formula & symmetry & system & method & remark & result \\
\hline
4H-SiC & P6$_{3}$mc, No. 186 & hydrogen interstitial defect, at the global minimum of its migration energy profile & DFT (PBEsol) & a rival form or path lies close; not checked against measurements & lowest principal value of the elastic dipole (positive if it expands the crystal) (charge -1, Fermi level at the valence band top) 1.8 eV; middle principal value of the elastic dipole (positive if it expands the crystal) (charge -1, Fermi level at the valence band top) 1.8 eV; highest principal value of the elastic dipole (positive if it expands the crystal) (charge -1, Fermi level at the valence band top) 6.9 eV \\
monoclinic HfO2 & P21/c & interstitial Ru, in the lowest form on its migration path & DFT (PBEsol) & the supercell may bias an open shell's anisotropy; not checked against measurements & lowest principal value of the elastic dipole (positive if it expands the crystal) (charge +1, Fermi level at the valence band top) 3.3 eV; middle principal value of the elastic dipole (positive if it expands the crystal) (charge +1, Fermi level at the valence band top) 9.8 eV; highest principal value of the elastic dipole (positive if it expands the crystal) (charge +1, Fermi level at the valence band top) 16.1 eV \\
diamond cubic Si & Fd$\bar{3}$m, No. 227 & sodium interstitial defect neighboring zinc at a substitutional site, minimum-energy configuration at every charge state & DD-r²SCAN & - & lowest principal value of the elastic dipole (positive if it expands the crystal) (charge 0) 5.9 eV; middle principal value of the elastic dipole (positive if it expands the crystal) (charge 0) 12.1 eV; highest principal value of the elastic dipole (positive if it expands the crystal) (charge 0) 12.8 eV \\
beta-Ga$_{2}$O$_{3}$ & - & substitutional titanium impurity at the gallium site neighboring a substitutional carbon impurity at the oxygen site, minimum-energy configuration at every charge state & HSE06 hybrid DFT & not checked against measurements & lowest principal value of the elastic dipole (positive if it expands the crystal) (charge -1, Fermi level at the valence band top) 9.0 eV; middle principal value of the elastic dipole (positive if it expands the crystal) (charge -1, Fermi level at the valence band top) 10.8 eV; highest principal value of the elastic dipole (positive if it expands the crystal) (charge -1, Fermi level at the valence band top) 12.3 eV \\
bixbyite In2O3 & Ia-3 & interstitial Br, in the lowest form on its migration path & DFT (PBEsol) & a rival form or path lies close; not checked against measurements & lowest principal value of the elastic dipole (positive if it expands the crystal) (charge +1, Fermi level at the valence band top) 17.0 eV; middle principal value of the elastic dipole (positive if it expands the crystal) (charge +1, Fermi level at the valence band top) 23.3 eV; highest principal value of the elastic dipole (positive if it expands the crystal) (charge +1, Fermi level at the valence band top) 32.5 eV \\
wurtzite AlN & P6$_{3}$mc, No. 186 & substitutional germanium impurity at the aluminum site neighboring a substitutional carbon impurity at the nitrogen site, minimum-energy configuration at every charge state & HSE06 hybrid DFT & not checked against measurements & lowest principal value of the elastic dipole (positive if it expands the crystal) (charge -2, Fermi level at the valence band top) 8.2 eV; middle principal value of the elastic dipole (positive if it expands the crystal) (charge -2, Fermi level at the valence band top) 20.9 eV; highest principal value of the elastic dipole (positive if it expands the crystal) (charge -2, Fermi level at the valence band top) 21.4 eV \\
ordered Hf$_{0.5}$Zr$_{0.5}$O$_{2}$ & Pc, No. 7 & substitutional nitrogen impurity at the oxygen site neighboring a substitutional aluminum impurity at the zirconium site, ordered alloy, lowest-energy configuration for each charge state & r2SCAN meta-GGA & the supercell may bias an open shell's anisotropy; not checked against measurements & lowest principal value of the elastic dipole (positive if it expands the crystal) (charge +1, Fermi level at the valence band top) -0.5 eV; middle principal value of the elastic dipole (positive if it expands the crystal) (charge +1, Fermi level at the valence band top) 1.2 eV; highest principal value of the elastic dipole (positive if it expands the crystal) (charge +1, Fermi level at the valence band top) 3.5 eV \\
wurtzite GaN & P6$_{3}$mc, No. 186 & gallium self-interstitial, minimum-energy configuration at every charge state & DD-r²SCAN & not checked against measurements & lowest principal value of the elastic dipole (positive if it expands the crystal) (charge +2, Fermi level at the valence band top) 21.9 eV; middle principal value of the elastic dipole (positive if it expands the crystal) (charge +2, Fermi level at the valence band top) 21.9 eV; highest principal value of the elastic dipole (positive if it expands the crystal) (charge +2, Fermi level at the valence band top) 24.3 eV \\
B31 NiSi & - & substitutional antimony impurity at the nickel site & r2SCAN meta-GGA & not checked against measurements & lowest principal value of the elastic dipole (positive if it expands the crystal) 16.4 eV; middle principal value of the elastic dipole (positive if it expands the crystal) 21.7 eV; highest principal value of the elastic dipole (positive if it expands the crystal) 25.6 eV \\
monoclinic ZrO$_{2}$ & P2$_{1}$/c, No. 14 & substitutional titanium impurity at the zirconium site, minimum-energy configuration at every charge state & r2SCAN meta-GGA & the supercell may bias an open shell's anisotropy; not checked against measurements & lowest principal value of the elastic dipole (positive if it expands the crystal) (charge -1, Fermi level at the valence band top) -6.1 eV; middle principal value of the elastic dipole (positive if it expands the crystal) (charge -1, Fermi level at the valence band top) -4.1 eV; highest principal value of the elastic dipole (positive if it expands the crystal) (charge -1, Fermi level at the valence band top) 0.3 eV \\
beta-Si3N4 & P63/m & interstitial Ir, in its lowest form at each charge & HSE06 hybrid DFT & the supercell may bias an open shell's anisotropy; not checked against measurements & lowest principal value of the elastic dipole (positive if it expands the crystal) (charge +1, Fermi level at the valence band top) 4.6 eV; middle principal value of the elastic dipole (positive if it expands the crystal) (charge +1, Fermi level at the valence band top) 4.6 eV; highest principal value of the elastic dipole (positive if it expands the crystal) (charge +1, Fermi level at the valence band top) 6.3 eV \\
alpha-Al2O3 & R-3c & Ru on Al's site, in its lowest form at each charge & HSE06 hybrid DFT & the supercell may bias an open shell's anisotropy; not checked against measurements & lowest principal value of the elastic dipole (positive if it expands the crystal) (charge 0) 9.8 eV; middle principal value of the elastic dipole (positive if it expands the crystal) (charge 0) 10.3 eV; highest principal value of the elastic dipole (positive if it expands the crystal) (charge 0) 10.3 eV \\
rock-salt TiC & Fm$\bar{3}$m, No. 225 & hydrogen interstitial defect, at the global minimum of its migration energy profile & RPBE & not checked against measurements & lowest principal value of the elastic dipole (positive if it expands the crystal) 2.2 eV; middle principal value of the elastic dipole (positive if it expands the crystal) 5.2 eV; highest principal value of the elastic dipole (positive if it expands the crystal) 5.2 eV \\